First-principles data

Crystal	System	Functional	Remark	Result
gas-phase reaction Ti(CH3)Cl3 → Ti(CH3)Cl2 + Cl	-	optB88-vdW//PBE0-D3(BJ)	not checked against measurements	ΔH_298K of reaction 441.7 kJ/mol
ring-opening reaction between aqueous OH⁻ and the strained-SiO2 model compound SiF2O(SiH2O)2 via Si–O scission at SiF2-O	3 further explicit waters, etchant at 1 mol/L, associative path	ωB97M-V/C-PCM//B3LYP-D4	this method missed its lab check	reactant-complex free energy at 25 °C, referenced to the free reactants 26.9 kJ/mol; ΔG‡(TS1) vs. separated reactants (Si–O formation + H transfer, 25 °C) 29.1 kJ/mol; Gibbs energy of the addition intermediate at 25 °C measured from the isolated reactants -54.8 kJ/mol; ΔG(isolated reactants → transition state 2) for cleavage of the Si–O bond at 25 °C -25.1 kJ/mol; free energy of the product complex with respect to the isolated reactants at 25 °C -73.1 kJ/mol